Computed values

With transition-state theory on r2SCAN+rVV10, we obtain for the reaction O-[C3H9Si]* + HfCp(NMe2)3 → O-Hf(C5H5)(NMe2)2* + [C3H9Si]NMe2 (HfCp(NMe2)3 = (cyclopentadienyl)tris(dimethylamido)hafnium) at a full inhibitor layer of (dimethylamino)trimethylsilane (bound by SiMe3(NMe2) + H* → SiC3H9* + C2H7N; 2.8 per nm²), less one molecule per cell, on amorphous SiO<sub>2</sub> surface bearing 4.1 OH groups per nm² (1.45 nm² cell, gas at 10 Pa) (remark: not checked against measurements; one patch of a glass that a learned potential made; the slab has a lower form; with estimated vibrations) a log10(net TOF / s⁻¹) at 150 °C, without competing reactions of -26.5, a log10(net TOF / s⁻¹) at 250 °C, without competing reactions of -22.1 and a log10(net TOF / s⁻¹) at 350 °C, without competing reactions of -19.2.
Calculations on the reaction [C5H6O2]H* + Ru(dmpd)2 → [C5H6O2]Ru(dmpd)* + Hdmpd (Ru(dmpd)2 = bis(2,4-dimethylpentadienyl)ruthenium) at a full inhibitor layer of acetylacetone (enol) (bound by Hacac → C5H7O2* + ½ H2; 2.5 per nm²), less one molecule per cell, on Ru (0001), bare (1.57 nm² cell, gas at 10 Pa) with transition-state theory on r2SCAN+rVV10 (remark: not checked against measurements; from a constrained structure, not a true saddle; with estimated vibrations) yield a log10(net TOF / s⁻¹) at 150 °C, without competing reactions of -7.5, a log10(net TOF / s⁻¹) at 250 °C, without competing reactions of -6.6 and a log10(net TOF / s⁻¹) at 350 °C, without competing reactions of -5.9.